Calculated properties

With r²SCAN+U shifted to the HSE06 gap, we obtain for Cu₈Fe₂O₅(PO₄)₄ (space group #5) a calculated onset above band gap of 0.01 eV, an onset of direct absorption at 10 per μm of 2.74 eV, a direct absorption at 589 nm of 0.00 per μm and an efficiency of an ideal solar cell 0.5 μm thick by direct absorption of 14.4 %. With r2SCAN, we obtain for K₂Mo₂O₃(O₂)₄·4H₂O (space group #2) an energy of formation of -1.28 eV/atom.